Compound; System; Theory; Remark; Result
amorphous In-Zn oxide (In:Zn = 1:5); "In atom (bonded to 6 O; 3.91 Å from the defect) at interstitial H (charge -1; as H on metal; nearest metals Zn at 1.7 Å, Zn at 1.7 Å, Zn at 2.9 Å, Zn at 3.1 Å and Zn at 3.2 Å)"; r2SCAN; "such values missed their lab check, which had only other elements; a learned potential made the glass; usually not the lowest form at this charge"; "quadrupole coupling C_Q of ¹¹⁵In 141 MHz; field-gradient asymmetry η 0.59"
gaseous SnEt3; name: triethyltin; G0W0@ωB97X-D3(BJ)//ωB97X-D3(BJ); not checked against measurements; "binding energy of occupied level 1 (counted from the highest, with levels of like energy grouped) 7.3 eV; binding energy of occupied level 2 (counted from the highest, with levels of like energy grouped) 9.2 eV; binding energy of occupied level 3 (counted from the highest, with levels of like energy grouped) 9.5 eV; binding energy of occupied level 4 (counted from the highest, with levels of like energy grouped) 12.4 eV; binding energy of occupied level 5 (counted from the highest, with levels of like energy grouped) 12.6 eV; binding energy of occupied level 6 (counted from the highest, with levels of like energy grouped) 12.8 eV"
amorphous Ga-Zn oxide (Ga:Zn = 1:5); "O atom (neighbours Zn at 1.79 Å (which has 3 O), Zn at 1.91 Å (4 O), Zn at 1.91 Å (4 O); 3.02 Å from the defect) at an O vacancy (charge 0; the missing O was bonded to 1 Ga and 2 Zn; nearest metals Ga at 1.5 Å, Zn at 1.5 Å, Zn at 2.2 Å, Zn at 3.2 Å and Zn at 3.6 Å)"; LAK ΔSCF on r2SCAN geometries; "not checked against measurements; a learned potential made the glass"; core-level O 1s binding-energy shift (relative to its element's mean in the defect-free film) -0.48 eV
amorphous In-Ga-Zn-O (In:Ga:Zn = 2:1:3); "O atom (bonded to 4 Zn; 2.88 Å from the defect) at an O vacancy holding one H (charge +1; as H on metal; the missing O was bonded to 1 In, 1 Ga and 2 Zn; nearest metals Zn at 1.8 Å, Zn at 1.9 Å, In at 2.2 Å, Ga at 2.3 Å and Zn at 3.4 Å)"; HSE06 on r2SCAN geometries; "such values missed their lab check; a learned potential made the glass"; quadrupole coupling C_Q of ¹⁷O -2.66 MHz